{"formula": "YNi4Si", "sg": "Cmmm, #65", "xc": "GGA-PBEsol", "density of states within about 0.2 eV of the Fermi level [states/eV per atom]": 0.604}
{"formula": "ordered Mg0.5Hg0.25Zn0.25Te0.75S0.25", "sg": "Cm, #8", "xc": "r²SCAN", "formation energy [eV per atom]": -0.80}
{"formula": "LaPdIn2", "sg": "Fm-3m", "xc": "DFT-LDA", "bulk modulus [GPa]": 88}
{"formula": "Ge3H12GaN", "sg": "R3m, #160", "xc": "vdW-DF2", "elastic constant C11 [GPa]": 10.97, "elastic constant C12 [GPa]": 7.33, "elastic constant C13 [GPa]": 4.91, "elastic constant C33 [GPa]": 15.53, "elastic constant C44 [GPa]": 3.86}
{"formula": "MgRh2Al", "sg": "Fm-3m, #225", "xc": "N12", "volume [Å³ per atom]": 13.7}
{"formula": "TiNbRu2", "sg": "Fm-3m, #225", "xc": "SCAN", "remark": "doubtful: it includes the strain energy of another functional's geometry", "formation energy [eV per atom]": -0.61}
{"formula": "RbPBr6", "sg": "C2/m", "case": "-1.5% biaxial strain in the (001) plane", "xc": "HSE", "lowest optical phonon at the zone centre (negative if imaginary) [cm⁻¹]": 25.90}
{"formula": "TiPdAu", "sg": "I4mm, #107", "xc": "HSE", "calculated band gap [eV]": 0.00}
{"formula": "MgY2Al7", "sg": "P-4m2", "xc": "HISS", "calculated band gap [eV]": 0.00}
{"formula": "ordered Ba0.8Ca0.2Te", "sg": "I4/mmm, #139", "xc": "PET-OMat-S (machine-learned potential)", "volume [Å³ per atom]": 42.5}
{"formula": "Mg2Cd2HgTe5", "sg": "Imm2", "case": "-0.8% biaxial strain in the (100) plane", "xc": "r²SCAN", "energy relative to the unstrained cell [meV/atom]": 0.858, "mean in-plane stress, positive in tension [GPa]": -0.499}
{"formula": "Ta2FeCoNi4", "sg": "Cmmm", "xc": "GGA-PBEsol", "bulk modulus [GPa]": 240}
{"formula": "CuNiO2", "sg": "C2/m, #12", "case": "(001) in-plane biaxial strain of +0.5%", "xc": "r²SCAN", "remark": "doubtful", "lattice constant a [Å]": 5.450, "lattice constant b [Å]": 2.834, "lattice constant c [Å]": 5.559, "density [g/cm³]": 6.679, "mean distance to the nearest neighbour [Å]": 1.987, "shortest distance from Cu to its first shell of neighbours [Å]": 1.967}
{"formula": "TiAg5", "sg": "P4/mmm, #123", "xc": "r²SCAN", "remark": "doubtful: a missing or small moment may come from starting with too little spin, or none", "volume [Å³ per atom]": 17.2}
{"formula": "KNaLiAs", "sg": "R3m, #160", "xc": "TPSS", "remark": "doubtful: it includes the strain energy of another functional's geometry", "formation energy [eV per atom]": -0.49}
{"formula": "PbNb2O6", "sg": "C2/m", "xc": "r²SCAN", "static dielectric constant": 29.3, "expt.": "PbNb2O6 (tungsten bronze): static permittivity = 225 (ceramic, 298 K)"}